First-principles data

dried amorphous SiO2, with strained, exposed Si and 1.4 free OH per nm², C atom (in C6H16HfN2; bonded to 3 H and N; C-N 1.44 Å) of reacted Hf(NEtMe)4 (split into C6H16HfN2 (on O and Si) and 2 × C3H8N (on Si)), coverage 0.69 per nm²; PBEsol ΔSCF on r2SCAN+rVV10 geometries (remark: not checked against measurements; one small patch, and a learned potential made the glass; the surface is metastable, as it has a lower form; other products may be lower); C 1s core-level shift relative to C bonded to 3 H and one N in gas-phase Hf(NEtMe)4 0.54 eV
amorphous InGaZnO₄ generated with a cooling rate of 3 K/ps, O atom (bonded to 2 Ga and 1 Zn; 3.17 Å from the defect) at an O vacancy (charge 0; the missing O was bonded to 1 In, 1 Ga and 2 Zn; nearest metals Ga at 1.7 Å, Zn at 1.7 Å, In at 2.6 Å, Zn at 2.8 Å and Ga at 3.7 Å); DFT (r2SCAN) (remark: not checked against measurements; a learned potential made the glass; with the core hole its sign may differ); O 1s BE shift (initial state only) vs. mean O BE of the defect-free film 0.05 eV; O 1s binding energy shift without final-state effects, relative to the same atom in the absence of the defect -0.09 eV
gas-phase reaction CuCp(NCMe) → CuCp + MeCN, NCMe: acetonitrile; CCSD(T)//PBE0-D3(BJ); BDE_298 162.1 kJ/mol
SiH₃Br adspecies on the Si termination of TaSi₂(10-12); rev-vdW-DF2 (remark: this method missed its lab check on binding energies); Gibbs free energy change on adsorption (harmonic) at 200 °C and 10 Pa 0.76 eV; Gibbs free energy change on adsorption (harmonic) at 300 °C and 10 Pa 0.98 eV; Gibbs free energy change on adsorption (harmonic) at 400 °C and 10 Pa 1.20 eV
the gas-phase dissociative ionization e⁻ + Si(CH2tBu)F3 → SiF3 + CH2tBu⁺ (rearranged) + 2 e⁻; PBE0-D3(BJ)//ωB97X-D3(BJ) (remark: not checked against measurements); thermochemical reaction threshold ΔE(0 K) 10.49 eV
SiMe3Cl adsorbed on hydroxylated bixbyite Y2O3(111), with 3.1 bridging OH per nm², coverage 0.52 per nm², reacted: split into SiC3H9 (on O) and Cl (on Y), 1 Si-Cl bond opened; HSE06-D3//r2SCAN+rVV10 (remark: not checked against measurements; other products may be lower); adsorption energy of the reacted state relative to the gas-phase molecule (negative if exothermic) -3.34 eV
LaOs2 [P63/mmc], r2SCAN structure; r2SCAN + SOC + Boltzmann transport with a constant mean free path (remark: the same calculation in r2SCAN missed its lab check); 295 K Hall concentration (unsigned, from the mean Hall coefficient) 2.49 ×10²² cm⁻³; Hall-effect mobility at 295 K per nm of carrier mean free path 1.72 cm²/Vs
the first intermediate in the aqueous oxidation of the Ge-Si bond of GeH(GeH3)2-SiH3 (a cluster model of SiGe) by HO2⁻, 3 further explicit waters, etchant at 1 mol/L, multistep oxidation; at this point: with the bond whole; B3LYP-D4/C-PCM; Ge–Si_LG distance (LG: leaving group) 2.425 Å